First-principles data

Calculations on Y on Hf's site (2.9 Å into the orthorhombic Hf0.5Zr0.5O2 from the electrode's outer plane that the polarization points towards; nearest its centre are Y at 0.0 Å, O at 2.2 Å and O at 2.2 Å) in a stack of TiN(111)/o-Hf0.5Zr0.5O2/TiN(111) heterostructure with extra O at an areal density of 5.6 nm⁻² with PBEsol on r²SCAN geometries (remark: atoms' shifts narrowly missed their lab check; one small model of the interface; the oxide has a head-to-head domain wall) yield a defect-induced Hf 4f BE shift in the initial-state approximation (one atom, 3.7 Å from the defect center) of -0.03 eV.